Computed values

| Compound | Symmetry | Case | Functional | Result |
|---|---|---|---|---|
| rhombohedral perovskite LaCrO<sub>3</sub> | - | (10-14) slab, O-terminated, with LaCrO beneath | r2SCAN+U | energy of filled surface states above the top of the valence band 0.18 eV; energy of the lowest unoccupied surface state below the CBM 0.53 eV; azimuthally averaged tensile surface stress 1.0 N/m |
| orthorhombic CuMgVO<sub>4</sub> | Cmcm, No. 63 | (111) slab, terminated by a half-occupied layer of MgO<sub>2</sub>, with Cu beneath | r2SCAN meta-GGA | energy of filled surface states above the top of the valence band 0.19 eV; azimuthally averaged tensile surface stress -1.0 N/m |
| trigonal Ba<sub>3</sub>TeS<sub>2</sub> | P-3m1, No. 164 | (10-12) slab, Ba<sub>3</sub>TeS<sub>2</sub>-terminated, with Ba<sub>3</sub>TeS<sub>2</sub> beneath | r2SCAN+rVV10 | energy of filled surface states above the top of the valence band 0.10 eV; azimuthally averaged tensile surface stress 0.6 N/m |
| monoclinic Rb<sub>3</sub>NpO<sub>4</sub>(OH)<sub>2</sub>·H<sub>2</sub>O | P2<sub>1</sub>/c, No. 14 | (001) slab, Rb-terminated, with O beneath | r2SCAN meta-GGA | energy of filled surface states above the top of the valence band 0.31 eV; azimuthally averaged tensile surface stress 0.1 N/m |
| BaGa2O(BO3)2 | R32 | (01-12) surface, ending in O (out of OB) over B (out of OB) and O | r2SCAN meta-GGA | energy of filled surface states above the top of the valence band 0.99 eV; azimuthally averaged tensile surface stress -0.1 N/m |
| monoclinic Ba<sub>2</sub>Cd(HPO<sub>4</sub>)<sub>2</sub>(H<sub>2</sub>PO<sub>4</sub>)<sub>2</sub> | P2<sub>1</sub>/c, No. 14 | (100) slab, terminated by HO (out of HO<sub>2</sub>), with H, a half-occupied layer of O, a half-occupied layer of O, P, O (out of HO<sub>2</sub>) and H beneath | r2SCAN meta-GGA | energy of filled surface states above the top of the valence band 0.87 eV; energy of the lowest unoccupied surface state below the CBM 0.29 eV; azimuthally averaged tensile surface stress 0.7 N/m |
| trigonal MgAl<sub>2</sub>O<sub>4</sub> | P3m1, No. 156 | (11-20) slab, terminated by a half-occupied layer of AlO<sub>2</sub>, with MgAlO<sub>2</sub> beneath | r2SCAN meta-GGA | energy of filled surface states above the top of the valence band 0.72 eV; energy of the lowest unoccupied surface state below the CBM 1.61 eV; azimuthally averaged tensile surface stress 0.9 N/m |
| FeNbF6 | P-1 | (-111) surface, ending in F over 2 F | r2SCAN+U | energy of filled surface states above the top of the valence band 0.16 eV; azimuthally averaged tensile surface stress 0.0 N/m |
| tetragonal Be(H<sub>2</sub>PO<sub>2</sub>)<sub>2</sub> | P4<sub>1</sub>2<sub>1</sub>2, No. 92 | (104) slab, H-terminated, with H<sub>4</sub>O beneath | r2SCAN+rVV10 | energy of filled surface states above the top of the valence band 1.37 eV; energy of the lowest unoccupied surface state below the CBM 0.53 eV; azimuthally averaged tensile surface stress -0.1 N/m |
| alpha-Ga4GeO8 | C2/m | (20-1) surface, ending in O over Ga | r2SCAN meta-GGA | energy of filled surface states above the top of the valence band 1.00 eV; azimuthally averaged tensile surface stress 1.4 N/m |
| orthorhombic RbBaMnO<sub>4</sub> | Pnma, No. 62 | (101) slab, terminated by 2 O, with Rb beneath | r2SCAN+U | energy of filled surface states above the top of the valence band 0.60 eV; energy of the lowest unoccupied surface state below the CBM 0.29 eV; azimuthally averaged tensile surface stress 0.4 N/m |
| orthorhombic Cs<sub>3</sub>AsSe<sub>4</sub> | Pnma, No. 62 | (011) slab, terminated by a half-occupied layer of Se, with Se beneath | r2SCAN+rVV10 | energy of filled surface states above the top of the valence band 0.27 eV; azimuthally averaged tensile surface stress 0.2 N/m |
| tetragonal LaBiOSe<sub>2</sub> | P4/nmm, No. 129 | (001) slab, Se-terminated, with Bi beneath | r2SCAN+rVV10 | energy of filled surface states above the top of the valence band 0.26 eV; azimuthally averaged tensile surface stress 0.4 N/m |
| monoclinic C<sub>6</sub>H<sub>6</sub>CdN<sub>8</sub>O<sub>4</sub> | C2/c, No. 15 | (001) slab, terminated by O (out of CO<sub>2</sub>N<sub>2</sub>), with CON<sub>2</sub> (out of CO<sub>2</sub>N<sub>2</sub>), H, CNH, NH, CdC<sub>2</sub>, NH, CNH, H and CO<sub>2</sub>N<sub>2</sub> beneath | r2SCAN+rVV10 | energy of filled surface states above the top of the valence band 0.70 eV; azimuthally averaged tensile surface stress -0.2 N/m |
| Ba6Y2Ti4O17 | P63/mmc | (10-10) surface, ending in Ba2O4 (out of Ba4Ti4O6) over 2 O, Ba2Ti4O2 (out of Ba4Ti4O6) and 8 O | r2SCAN meta-GGA | energy of filled surface states above the top of the valence band 1.14 eV; energy of the lowest unoccupied surface state below the CBM 1.15 eV; azimuthally averaged tensile surface stress 0.7 N/m |
| orthorhombic NaBeB<sub>3</sub>O<sub>6</sub> | Pna2<sub>1</sub>, No. 33 | (010) slab, O-terminated, with Be beneath | r2SCAN meta-GGA | energy of filled surface states above the top of the valence band 0.91 eV; azimuthally averaged tensile surface stress -1.2 N/m |
| Gd2IrO6 | P212121 | (120) surface, ending in half a plane of O over half a plane of O, O, IrO, O, Gd2IrO7 and Gd | r2SCAN meta-GGA | energy of filled surface states above the top of the valence band 0.51 eV; azimuthally averaged tensile surface stress 1.3 N/m |
| monoclinic Te<sub>2</sub>O<sub>5</sub> | P2<sub>1</sub>, No. 4 | (102) slab, terminated by O (out of TeO), with Te (out of TeO), O (out of 3 O), O (out of TeO), Te (out of TeO), 2 O (out of 3 O), O (out of TeO), Te (out of TeO) and 3 O beneath | r2SCAN meta-GGA | energy of filled surface states above the top of the valence band 0.30 eV; azimuthally averaged tensile surface stress 0.0 N/m |
| monoclinic Sr<sub>2</sub>Ru<sub>3</sub>O<sub>8</sub> | C2/m, No. 12 | (31-1) slab, O-terminated, with O and Ru beneath | r2SCAN meta-GGA | energy of filled surface states above the top of the valence band 0.11 eV; azimuthally averaged tensile surface stress 0.6 N/m |
| Ba3Zr2O7 | I4/mmm | (100) surface, ending in Ba3Zr2O7 over Ba3Zr2O7 | r2SCAN meta-GGA | energy of filled surface states above the top of the valence band 0.62 eV; azimuthally averaged tensile surface stress 1.5 N/m |
| SiN2 | Pa-3 | (100) surface, ending in N over Si | r2SCAN meta-GGA | energy of filled surface states above the top of the valence band 0.70 eV; energy of the lowest unoccupied surface state below the CBM 1.16 eV; azimuthally averaged tensile surface stress 4.7 N/m |
| monoclinic InPO<sub>4</sub>·2H<sub>2</sub>O | P2<sub>1</sub>/c, No. 14 | (010) slab, terminated by H (out of OH<sub>2</sub>), with a half-occupied layer of O, OH (out of OH<sub>2</sub>) and PO beneath | r2SCAN meta-GGA | energy of filled surface states above the top of the valence band 0.23 eV; azimuthally averaged tensile surface stress -0.2 N/m |
| monoclinic K<sub>2</sub>Mn<sub>3</sub>S<sub>4</sub> | P2/c, No. 13 | (001) slab, terminated by a half-occupied layer of K, with Mn beneath | r2SCAN meta-GGA | energy of filled surface states above the top of the valence band 0.45 eV; energy of the lowest unoccupied surface state below the CBM 0.42 eV; azimuthally averaged tensile surface stress -0.5 N/m |
| tetragonal SrAgSeF | P4/nmm, No. 129 | (101) slab, Se-terminated, with AgF beneath | r2SCAN meta-GGA | energy of filled surface states above the top of the valence band 0.86 eV; azimuthally averaged tensile surface stress 0.1 N/m |